crystal & symmetry & system & method & remark & surface energy [J/m2] \\
\hline
Ba4AsP & P4/mmm & (101) surface, 4.4 Å film & r2SCAN+D3(BJ) & - & 0.48 \\
Ge1 S2 Sc3 & Immm & (001)-oriented surface, 11.2 Å film & r2SCAN+SOC & doubtful: it includes the strain energy of another functional's geometry & 1.14 \\
Nb6Mo5Ru & Immm & (001) surface, 6.8 Å film & MACE-MPA-0 (machine-learned potential) & - & 2.60 \\
Y6Rh5Pd & Cmmm & (010) surface, 21.5 Å film & HSE06 hybrid DFT & doubtful: it includes the strain energy of another functional's geometry & 1.33 \\
As1 Au1 O4 & I-4 & (100)-oriented surface, 12.1 Å film & MACE-MPA-0 (machine-learned potential) & - & 0.29 \\
Al1 As3 Ga3 Sb1 & R3m & (11-20)-oriented surface, 6.1 Å film & r2SCAN meta-GGA & - & 0.70 \\
In2 P1 Sb1 & Cm & (010)-oriented surface, 8.8 Å film & DFT-LDA & doubtful: it includes the strain energy of another functional's geometry & 0.60 \\
O7 Sr2 Ta2 & C2/m & (110)-oriented surface, 16.7 Å film & MACE-MPA-0 (machine-learned potential) & - & 0.61 \\
Ag1 Ir1 Mo1 W1 & Pmma & (001)-oriented surface, 9.8 Å film & r2SCAN+SOC & doubtful: it includes the strain energy of another functional's geometry & 2.93 \\
Co5 Se8 & F-43m & (001)-oriented surface, 14.5 Å film & r2SCAN+rVV10 & - & 0.63 \\
Ag4 In2 Zn1 & C2/m & (100)-oriented surface, 17.4 Å film & HSE06 hybrid DFT & doubtful: it includes the strain energy of another functional's geometry & 0.67 \\
rutile GeO2 & P4_2/mnm & (100)-oriented surface, 8.9 Å film & DFT (PBEsol) & - & 1.05 \\
RbCrSe2 & R-3m & (11-20) surface, 5.7 Å film & PET-OMat-S (machine-learned potential) & - & 0.38 \\
Fe1 P1 Pd1 & P4/nmm & (100)-oriented surface, 9.0 Å film & r2SCAN meta-GGA & - & 1.24 \\
Nb1 Si1 Y1 & I4/mmm & (100)-oriented surface, 7.9 Å film & PET-OMat-S (machine-learned potential) & - & 1.67 \\
Ba1 Ga2 Pt1 & R-3m & (11-20)-oriented surface, 6.4 Å film & r2SCAN meta-GGA & - & 0.85 \\